Calculations on K2Zn5P4 (space group Cmcm) with r²SCAN yield a calculated minimum direct energy gap of 1.55 eV.

With r²SCAN+rVV10, we obtain for CsAuAl2Br8 (space group R-3) an electron effective mass of 0.56 m_e.

With r²SCAN, we obtain for GdTaO4 (space group I41/a, No. 88) an electron density-of-states effective mass of 9.4 m_e, a N_c at room temperature of 7.2e+20 per cm³, a gap to the next-higher conduction band in the same spin channel of 0.02 eV, a hole effective mass m_p* of 3.1 m_e, a valence-band density-of-states effective mass of 5.9 m_e and a valence-band effective DOS at room temperature of 3.6e+20 per cm³.

Calculations on Rb2MnH5 (space group P4/mmm) with r²SCAN yield an average atomic basin volume of rubidium from Bader analysis of 28.3 Å3, an average atomic basin volume of manganese from Bader analysis of 11.9 Å3 and an average atomic basin volume of hydrogen from Bader analysis of 12.6 Å3.

With HSE06, we obtain for KScS2 (space group R-3m, No. 166) a calculated E_gap of 2.8 eV.

Calculations on CsNO3 (space group P31, No. 144) with r²SCAN shifted to the HSE06 gap yield an energy at which direct absorption first reaches 1 per micrometre of 5.59 eV, a calculated optical absorption onset relative to E_g of 0.10 eV, an energy at which direct absorption first reaches 10 per micrometre of 6.88 eV, a direct absorption coefficient at 589 nm of 0.00 per μm and a η_max of an ideal 0.5 μm thick solar cell (direct transitions only) of 0.0 %.

With r²SCAN + spin-orbit coupling, we obtain for SbPSe3 (space group Pnma) a valence-band spin splitting of 0.00 meV, a valence-band spin-splitting constant of 0.00 eV Å, a spin-splitting energy ΔE (CB) of 0.00 meV and a k-linear conduction-band spin-splitting coefficient of 0.00 eV Å.

Calculations on MgTi8O16 (space group P1, No. 1) with r²SCAN+U yield a hole effective mass at 21° from [1−10] of 3.7 m_e and a hole mass 22° off the a-axis of 4.4 m_e.